Simulation summary

Compound  Symmetry  Case  Method  Remark  Result
Ba$_2$STe  R3m, no. 160  -  SOGGA  -  mean atomic volume 36.0 Å³ per atom
TaPtGa intermetallic  F-43m, no. 216  -  PBEsol  -  E$_{form}$ -0.58 eV per atom
Pb$_4$SSe$_2$Te  P2/m, no. 10  -1.6% (001) biaxial strain  HSE06  -  calculated direct gap E$_g$,dir 0.511 eV
TaNb2W3  P2/m  -  r2SCAN  -  density of states within about 0.4 eV of the Fermi energy 0.745 states/eV per atom; max. Γ phonon freq. (computed cell) 269.8 cm^-1
BaHOI  P63mc  at 1.5 GPa  GW (G₀W₀@r²SCAN)  -  calculated band gap E$_g$ 6.25 eV
KAg3ZrSe4  P-43m  +0.8% uniaxial strain along [110]  PBEsol  -  mean atomic volume 28.9 Å³ per atom
Y2NbVO8  I-4  -  HSE06  doubtful: the cell and its end members may not have kept one structure  alloy formation enthalpy from the I41/a parent compounds YNbO$_4$ and YVO$_4$ 6.080 meV per atom
NiSnO$_3$ (nickel tin oxide)  R-3, no. 148  under uniaxial strain of -2.25% in the [11-20] direction  r²SCAN+rVV10  -  net magnetization 0.40 μ_B/atom
V$_8$N (vanadium nitride)  Fm-3m, no. 225  -  HSE06  -  mean atomic volume 12.5 Å³ per atom
ScTiMn4  F-43m  -  mBEEF  doubtful  net magnetization 0.59 μ_B/atom
CaRuCoAs$_2$ (calcium ruthenium cobalt arsenide)  I-4m2, no. 119  -  PBEsol  -  density of states within about 0.2 eV of the Fermi energy 0.457 states/eV per atom; shear modulus (VRH average) 35.76 GPa; Young's modulus E in the Hill approximation 91.10 GPa; C$_{11}$ 196.5 GPa; C$_{12}$ 89.38 GPa; C$_{13}$ 63.85 GPa
CsAgSiF6  P312  -  MVS  -  electron band mass 0.70 mₑ
RhSc3S6  R-3  -  PET-OMat-S (machine-learned potential)  -  mean atomic volume 20.0 Å³ per atom
BaCaBiF (barium calcium bismuth fluoride)  P4/nmm, no. 129  -  PBEsol  -  shear modulus (VRH average) 16.47 GPa; Young's modulus E in the Hill approximation 42.44 GPa; C$_{11}$ 57.94 GPa; C$_{12}$ 21.73 GPa; C$_{13}$ 25.05 GPa
Nb$_2$Ru$_3$Sn$_2$ intermetallic  R3m, no. 160  -  mBEEF  -  mean atomic volume 17.2 Å³ per atom
PtAg$_2$Cu$_3$ intermetallic  P2/m, no. 10  -  optB86b-vdW  -  E$_{form}$ 0.00 eV per atom